optB88-vdW//rev-vdW-DF2 run on surface reaction NH₂NH_ads → NHNH_ads + H_ads on single-crystal Mo(110) (remark: not checked against measurements) finished: reaction energy with each species adsorbed separately = -0.76 eV
RPBE//rev-vdW-DF2 run on surface reaction CH₃CH₂CHC_ads → CH₃CHCHC_ads + H_ads on single-crystal Ru(0001) (remark: not checked against measurements) finished: reaction energy with each species adsorbed separately = 0.07 eV
optB88-vdW//r²SCAN+rVV10 run on amorphous SiO₂ with 4.1×10¹⁴ OH/cm², reaction O-H* + Ti(NMe2)4 → O-Ti(NMe2)3* + HNMe2 (Ti(NMe2)4 = tetrakis(dimethylamido)titanium) at a full inhibitor layer of acetic acid (bound by AcOH + OH* → C2H3O2* + H2O; 3.4 per nm²), less one molecule per cell,, 1.45 nm² supercell (remark: not checked against measurements; one patch of a glass that a learned potential made; the separated products may be too high; the slab has a lower form) finished: overall reaction energy, separated reactants to separated products = -1.18 eV
RPBE//rev-vdW-DF2 run on the reaction Al(Me-amd)(CH3)2* → Al(CH3)2* + Me-amd* on Rh(111), Me-amd: N,N'-dimethylacetamidinate (remark: this method puts whole depositions too far uphill) finished: reaction energy with each species adsorbed separately = -0.24 eV